DFT results

the reaction MoO2(acac)2* → MoO2(CH3C(O)CHC(CH2)O)(acac)* + H* on Mo(321) precovered with 5.4 Si per nm² (1.67 nm² cell, acac: acetylacetonate) was studied in optB88-vdW//rev-vdW-DF2 (remark: the same calculation in rev-vdW-DF2 missed its lab check on clean surfaces' barriers; the clean surface was searched harder than the layer; it binds differently on the clean surface), where its energy of the transition state less that on the clean surface, both relative to the gas equals 2.94 eV. Within RPBE on rescaled r²SCAN geometries, the Al_Rh + N_i defect complex in Rh (metallic rhodium) (space group No. 225) (108-site supercell) (remark: not checked against measurements; only an order of magnitude, with no vibrational entropy) is found to have a log10 of the equilibrium pairing constant (the pairs' concentration over the product of the lone atoms', all per host atom, in dilute solution at 100 °C) of 2.7 and a log10 of the equilibrium pairing constant (the pairs' concentration over the product of the lone atoms', all per host atom, in dilute solution at 400 °C) of 2.1.